Computed values

* CaScLi$_{2}$Ga$_{2}$ (P-3m1, #164): DFT-LDA volume 19 Å^3/atom
* YVO$_{4}$ (yttrium orthovanadate) (I4$_{1}$/amd, #141), (001) in-plane biaxial strain of -4.5%: HSE06+BSE lowest direct exciton binding energy 0.866 eV, refractive index n at 589 nm with electron-hole interaction 2.148 [experiment: unstrained YVO4 (tetragonal, I41/amd): refractive index = 2.1 (single crystal, average index)]
* Zr3NbV4Ge4 (I4mm): DFT-LDA (remark: doubtful: it includes the strain energy of another functional's geometry) enthalpy of formation -0.7 eV atom⁻¹
* Mg$_{3}$NbIr$_{4}$ (P4/mmm, #123): r2SCAN meta-GGA ρ(300 K) 5 uOhm cm